gas-phase dissociative ionization e⁻ + (SiMe2OMe)2O → CH3OSi(CH3)2OSi(CH3)2OCH2⁺ (rearranged) + H + 2 e⁻, parent molecule: 1,3-dimethoxytetramethyldisiloxane
functional: r2SCAN-D4//ωB97X-D3(BJ)
remark: not checked against measurements
0 K thermochemical limit for the reaction: 9.72 eV

gas-phase dissociative ionization e⁻ + AlMe3(NH3) → AlMe3⁺ + NH3 + 2 e⁻
functional: PBE0-D3(BJ)//ωB97X-D3(BJ)
remark: not checked against measurements
0 K thermochemical limit for the reaction: 9.74 eV

gas-phase dissociative ionization e⁻ + GeMe3(CH2Ph) → GeMe2(CH2Ph) + CH3⁺ + 2 e⁻
functional: ωB97M-V//ωB97X-D3(BJ)
remark: not checked against measurements
0 K thermochemical limit for the reaction: 13.16 eV

Pd⁺ + Cl⁻ ion-pair channel in gas-phase electron–PdCl collisions
functional: CCSD(T)//ωB97X-D3(BJ)
remark: not checked against measurements
0 K thermochemical limit for the reaction: 7.56 eV

gas-phase dissociative ionization e⁻ + GaCl3(py) → GaCl3 + pyridine⁺ + 2 e⁻, py: pyridine
functional: ωB97M-V//ωB97X-D3(BJ)
remark: not checked against measurements
0 K thermochemical limit for the reaction: 10.60 eV

gas-phase dissociative electron attachment e⁻ + Si(vinyl)Cl2 → Si(vinyl)Cl⁻ + Cl
functional: CCSD(T)//ωB97X-D3(BJ)
remark: not checked against measurements
0 K thermochemical limit for the reaction: 2.07 eV

the gas-phase dissociative ionization e⁻ + GeMe(CF3) → Ge(CF3) + CH3⁺ + 2 e⁻
functional: PBE0-D3(BJ)//ωB97X-D3(BJ)
remark: not checked against measurements
0 K thermochemical limit for the reaction: 12.76 eV

gas-phase dissociative electron attachment e⁻ + HfMe3 → HfMe2 + CH3⁻
functional: B2GP-PLYP-D3(BJ)//ωB97X-D3(BJ)
remark: not checked against measurements; the spin-orbit correction may lower a closed shell slightly too much
0 K thermochemical limit for the reaction: 3.10 eV

CO⁺ + PtCl(CO) + 2e⁻ fragmentation channel of gas-phase PtCl(CO)₂ under electron impact
functional: ωB97M-V//ωB97X-D3(BJ)
remark: not checked against measurements
0 K thermochemical limit for the reaction: 15.01 eV

dissociative electron attachment to gas-phase TeBr₄ yielding Br⁻ and TeBr₃
functional: r2SCAN-D4//ωB97X-D3(BJ)
remark: not checked against measurements
0 K thermochemical limit for the reaction: -1.48 eV

gas-phase dissociative electron attachment e⁻ + Si(OH)3(OMe) → Si(OH)2(OMe)⁻ + OH
functional: B2GP-PLYP-D3(BJ)//ωB97X-D3(BJ)
remark: not checked against measurements
0 K thermochemical limit for the reaction: 4.55 eV

gas-phase ion-pair formation e⁻ + RhCp(CO)2 → RhCp(CO)⁻ + CO⁺ + e⁻
functional: ωB97M-V//ωB97X-D3(BJ)
remark: not checked against measurements
0 K thermochemical limit for the reaction: 14.90 eV